First-principles data

With SevenNet-0 (machine-learned potential), we obtain for O4RuV in Cmmm ((001) plane strained biaxially by +0.5%) (remark: doubtful: it relaxed to a cell whose proportions differ from the given one's by over 8%) an atomic volume of 10.6 Å³/atom.
Calculations on AlAsInP in Pmm2 (+3% [100]/[001] shear strain) with DFT (PBEsol) (remark: doubtful) yield an average high-frequency dielectric constant of 10.70 and a direction-averaged n(0) of 3.271.
Calculations on Ba3Cr2MoO9 in P63/mmc with PBE+U yield a unit-cell parameter a of 5.764 Å and a lattice constant c of 14.18 Å. In the lab, it shows a = 5.72, c = 14 Å (hexagonal BaTiO3 type).
With r2SCAN meta-GGA, we obtain for In2S3 in R-3c a theoretical min. direct gap of 1.233 eV. When In2S3 (β, I41/amd) is measured, the smallest direct gap is 2.03 eV (300 K, optical).